First-principles data

Calculations on TiWS2Te2 in P3m1 with r²SCAN+D3(BJ) yield a cell volume per atom of 22 Å^3/atom. With r2SCAN, we obtain for Ga3Al3As5Sb in P3m1 a cell volume per atom of 24 Å^3/atom. With PET-MAD-S 1.6 (machine-learned potential), we obtain for Sn3CdHgSe5 in Cm a cell volume per atom of 26 Å^3/atom. Calculations on VNbC2 in P-6m2 with PBE yield a cell volume per atom of 12 Å^3/atom. Calculations on Cs5RbI6 in P-3m1 with SevenNet-0 (machine-learned potential) yield a cell volume per atom of 58 Å^3/atom. Calculations on Ga2AlBAs4 in Pm (+1.5% [100] uniaxial strain) with GFN1-xTB (tight binding) yield a cell volume per atom of 20 Å^3/atom. With PBE+D3(BJ), we obtain for ordered MoS0.5Se1.5 in P-6m2 ((0001)-plane biaxial strain: -0.75%) a cell volume per atom of 19 Å^3/atom. Calculations on LaPrCr2O6 in Pmc21 with PBE+U yield a cell volume per atom of 12 Å^3/atom. Calculations on Mg3Hf3Tl2 in Amm2 with MACE-MPA-0 (machine-learned potential) yield a cell volume per atom of 22 Å^3/atom. With PET-OMAD-S (machine-learned potential), we obtain for Pb6S3SeTe2 in C2/m ((100)-plane biaxial strain: +0.5%) a cell volume per atom of 29 Å^3/atom. With PBEsol, we obtain for MgGeO2 in Amm2 a cell volume per atom of 12 Å^3/atom. With LDA, we obtain for ordered Zr0.5Ti0.5O2 in I-4m2 (-2.4% [110] uniaxial strain) a cell volume per atom of 12 Å^3/atom. With PBEsol, we obtain for Li2Mg4CoAu in R-3m (+2.4% [0001] uniaxial strain) a cell volume per atom of 17 Å^3/atom. With SevenNet-l3i5 (machine-learned potential), we obtain for ordered Zr0.5Ti0.5WSi2 in Pm a cell volume per atom of 15 Å^3/atom. Calculations on ordered Cd0.5Zn0.5Se in P-4m2 with Stillinger-Weber (force field) yield a cell volume per atom of 25 Å^3/atom. With PBE, we obtain for Os2B3C in Pmn21 a cell volume per atom of 9 Å^3/atom.